Simulation summary

Calculations on ZrZn3 (Pmmn) with r2SCAN yield an interband ε2 (0.5 eV) of 57, an interband ε2 (0.75 eV) of 38, an interband ε2 (1 eV) of 23, an interband ε2 (1.25 eV) of 22, an interband ε2 (1.5 eV) of 20 and an interband ε2 (2 eV) of 13.
Calculations on Y2MgPd (P4/mmm) with r2SCAN yield an interband ε2 (3 eV) of 6.3 and an interband ε2 (5 eV) of 8.2.
Calculations on Ta2Nb4W (P-1) with r2SCAN yield an interband ε2 (0.5 eV) of 82, an interband ε2 (0.75 eV) of 23, an interband ε2 (1 eV) of 12, an interband ε2 (1.25 eV) of 11, an interband ε2 (1.5 eV) of 13 and an interband ε2 (2 eV) of 18.
With r2SCAN+rVV10, we obtain for Ba2CaIn2Bi4 (C2/m) an interband ε2 (3 eV) of 18 and an interband ε2 (5 eV) of 6.0.
Calculations on La2Cu4Zn5 (Fmmm) with r2SCAN yield an interband ε2 (3 eV) of 11 and an interband ε2 (5 eV) of 7.5.
With r2SCAN, we obtain for Mg5ZnGa2 (P63/mmc) an interband ε2 (3 eV) of 11 and an interband ε2 (5 eV) of 2.1.
With r2SCAN, we obtain for Ag15InGa4 (P4/mmm) an interband ε2 (3 eV) of 5.2 and an interband ε2 (5 eV) of 3.8.
Calculations on Ba3Cu2Al9 (Immm) with r2SCAN yield an interband ε2 (3 eV) of 13 and an interband ε2 (5 eV) of 5.4.
With r2SCAN, we obtain for Zr2TiV (Fm-3m) an interband ε2 (0.5 eV) of 30, an interband ε2 (0.75 eV) of 24, an interband ε2 (1 eV) of 21, an interband ε2 (1.25 eV) of 25, an interband ε2 (1.5 eV) of 25 and an interband ε2 (2 eV) of 15.
Calculations on Fe2CoSi (Pmmm) with r2SCAN yield an interband ε2 (3 eV) of 17 and an interband ε2 (5 eV) of 7.6.
Calculations on ZrTiSi2 (P21/m) with r2SCAN yield an interband ε2 (3 eV) of 14 and an interband ε2 (5 eV) of 13.
With r2SCAN, we obtain for Sr3Pt7Sn2 (R-3m) an interband ε2 (3 eV) of 9.7 and an interband ε2 (5 eV) of 5.7.
Calculations on NbMnNi6 (P4/mmm) with r2SCAN yield an interband ε2 (0.5 eV) of 25, an interband ε2 (0.75 eV) of 43, an interband ε2 (1 eV) of 53, an interband ε2 (1.25 eV) of 63, an interband ε2 (1.5 eV) of 48 and an interband ε2 (2 eV) of 34.
Calculations on CuNb2S4 (P3m1) with r2SCAN+rVV10 yield an interband ε2 (0.5 eV) of 1.2, an interband ε2 (0.75 eV) of 2.3, an interband ε2 (1 eV) of 6.1, an interband ε2 (1.25 eV) of 1.7, an interband ε2 (1.5 eV) of 0.72 and an interband ε2 (2 eV) of 7.2.
Calculations on ZrTa2Sn (Cmcm) with r2SCAN yield an interband ε2 (0.5 eV) of 53, an interband ε2 (0.75 eV) of 40, an interband ε2 (1 eV) of 26, an interband ε2 (1.25 eV) of 23, an interband ε2 (1.5 eV) of 27 and an interband ε2 (2 eV) of 21.
With r2SCAN, we obtain for Sr2Pd2Pt (C2/c) an interband ε2 (3 eV) of 11 and an interband ε2 (5 eV) of 6.5.